Simulation summary

We ran MACE-MPA-0 (machine-learned potential) on RbCsCl$_{8}$ (Pc, monoclinic) and found that its atomic volume is 35 A^3/atom.